r2SCAN on HSE06 geometries gives a Ba substitutional on Hf adjacent to a Ti substitutional on Hf (Ba<sub>Hf</sub>–Ti<sub>Hf</sub>) in m-hafnium oxide (charge -1, spin 1/2, about C1 symmetry, nucleus: Hf with 7 O at 1.98 to 2.31 Å, 2.23 Å from the atom with the most spin) (remark: this charge is never the stable one; the isotropic part lacks core polarization) an isotropic ¹⁷⁷Hf hyperfine coupling a of -16.6 MHz and an axial ¹⁷⁷Hf hyperfine coupling b (A∥ = a + 2b) of 0.55 MHz.